Computed values

orthorhombic AgAu₅In₂ intermetallic in Pbam was studied in r2SCAN, where its worst-axis ρ_0λ equals 11.0 ×10⁻¹⁶ Ω m².
Within r2SCAN, orthorhombic Pd₄SbAs in Cmc2₁ is found to have a hyperbolic spectral bandwidth Δ(ħω) of 0.00 eV and a mean imaginary part of the interband dielectric function from 800 to 2500 nm of 50.
Within r2SCAN, HfZr4Ru5 in P4/mmm is found to have a N(E_F) including spin-orbit coupling of 0.26 per eV per atom and a SOC-corrected cohesive energy of 6.64 eV/atom.
Within r2SCAN+rVV10, monoclinic Cs₃BAs₂ in C2/c is found to have an As 4p-band center vs. VBM (occupied states) of -1.31 eV.